* wurtzite GaN (P63mc), Y on Ga's site, charge 0, atom: N with 4 Ga at 1.98 to 1.99 Å and 1 Y at 3.09 Å, 3.1 Å from the defect: PBEsol ΔSCF on r²SCAN geometries (remark: such values missed their lab check) ΔEB(N 1s) relative to the perfect crystal 0.13 eV
* amorphous In-Ga-Zn-O (In:Ga:Zn = 2:1:2), Ga atom (bonded to 4 O; to 5 O without the defect; 2.12 Å from the defect) at an O vacancy (charge 0; the missing O was bonded to 1 In and 2 Ga; nearest metals Ga at 1.2 Å, In at 1.9 Å, Ga at 2.1 Å, Ga at 3.3 Å and Zn at 3.4 Å): r2SCAN (remark: not checked against measurements; a learned potential made the glass; it may ionize in a larger cell; with the core hole its sign may differ) initial-state chemical shift of the Ga 1s binding energy from its mean in the defect-free film 0.05 eV, initial-state Ga 1s core-level shift (CLS) from the same atom's binding energy in the pristine structure 0.39 eV
* gaseous IrCp(PMe3), name: (cyclopentadienyl)(trimethylphosphine)iridium: ωB97X-D3(BJ) min. Ir-C distance (centre to ligand) 2.238 Å, longest Ir(center)–C(ligand) distance 2.279 Å, distance between Ir and P 2.225 Å, Cg–Ir–P angle (Cg = Cp ring centroid) 139 degrees
* CH3CH(CH3)OH* → CH3CH(CH3)O* + H* on Ru(0001): harmonic transition-state theory on rev-vdW-DF2 (remark: this method missed its lab check on barriers) log10 of the rate constant of the forward reaction in s⁻¹ at 200 °C 7.7, log10 of the rate constant of the forward reaction in s⁻¹ at 300 °C 8.6, log10 of the rate constant of the forward reaction in s⁻¹ at 400 °C 9.2, log10(k_rev/s⁻¹) at 300 °C, per site at unit coverages 1.4, log10 of the reaction probability per gas-surface collision at 300 °C -0.5
* amorphous In-Ga-Zn-O (In:Ga:Zn = 1:3:6), Zn atom (neighbours O at 1.90, 1.93 and 2.08 Å; H at 1.68 Å; nearest metal Ga at 3.05 Å; 1.68 Å from the defect) at an O vacancy holding one H (charge -1; as H on metal; the missing O was bonded to 2 Ga and 2 Zn; nearest metals Ga at 1.3 Å, Zn at 1.8 Å, Zn at 2.0 Å, Zn at 3.1 Å and Ga at 3.6 Å): LAK ΔSCF on r²SCAN geometries (remark: not checked against measurements; a learned potential made the glass; metals trap two of the electrons, and in HSE06 such forms are almost never as stable as charge +1; includes a lasting rearrangement of the glass; without the cell's charged background, about 0.2 eV higher per unit of positive charge) zinc 2p core-level binding energy minus its mean value in the film without defects -0.38 eV
* a-HfO2 with a surface OH coverage of 6.7 per nm², reaction [C6H6N]* + Hf(MeCp)2Me(OMe) → Me* + [C6H6N]Hf(MeCp)2(OMe) (Hf(MeCp)2Me(OMe) = methoxo(methyl)bis(methylcyclopentadienyl)hafnium) at a full inhibitor layer of aniline (bound by aniline + OH* → C6H6N* + H2O; 4.2 per nm²), less one molecule per cell,, 1.19 nm² cell, gas at 10 Pa: transition-state theory on optB88-vdW//r²SCAN+rVV10 (remark: not checked against measurements; one patch of a glass that a learned potential made; with estimated vibrations) log10 of the net rate per site in s⁻¹ at 150 °C, ignoring competing reactions -18.9, log10 of the net rate per site in s⁻¹ at 250 °C, ignoring competing reactions -16.0, log10 of the net rate per site in s⁻¹ at 350 °C, ignoring competing reactions -14.1
* gaseous MnBr3⁻, sextet, anion of: manganese tribromide: ωB97X-D3(BJ) centre-to-ligand Mn–Br distance 2.435 Å, Br–Mn–Br interatomic angle 120 degrees
* single Rh adatom on uncoated AlN(10-10): transition-state theory on PBEsol with r²SCAN+rVV10's prefactor (remark: the same calculation in r2SCAN+rVV10 missed its lab check on barriers) Γ_hop per path in the second easiest direction at 25 °C 7.5e-11 s⁻¹, Γ_hop per path in the second easiest direction at 100 °C 2.5e-06 s⁻¹, Γ_hop per path in the second easiest direction at 250 °C 0.36 s⁻¹, Γ_hop per path in the second easiest direction at 400 °C 260 s⁻¹
* gaseous TaCl4(OiPr), name: tetrachloro(isopropoxo)tantalum: ωB97M-V//ωB97X-D3(BJ) Cl 3p contribution to the orbital from which the electron is removed in vertical ionisation 99 %, root-mean-square radius of the orbital emptied on vertical ionisation 2.4 Å
* ZrN (Fm-3m, No. 225), Ag diffusing by the vacancy mechanism, on N's site, paired with a vacancy of N, rich limits set by the pure elements or spontaneous vacancies, ignoring other compounds: optB86b-vdW on r²SCAN geometries (remark: the same calculation in r2SCAN missed its lab check; diffusion in real samples may be far faster) diffusion activation energy at the equilibrium vacancy concentration under Zr-rich conditions 3.25 eV, diffusion activation energy at the equilibrium vacancy concentration under N-rich conditions 6.07 eV
* single In adatom on a free-standing pristine 1T-HfSe2 monolayer: RPBE on r²SCAN+rVV10 geometries (remark: the same calculation in r2SCAN+rVV10 missed its lab check) binding energy at the most stable site, relative to the free atom (positive = bound) 1.70 eV
* the aqueous cleavage of the Si-Si bond of Si(SiH3)(OH)2-SiH3 (a cluster model of silicon) by OH⁻ with N(CH3)4⁺, 3 further explicit waters, etchant at 1 mol/L, its parts already together, associative path: ωB97M-V/SMD//B3LYP-D4 (remark: this method missed its lab check) electronic energy of the post-reaction complex with respect to the separated reactants -189.9 kJ mol⁻¹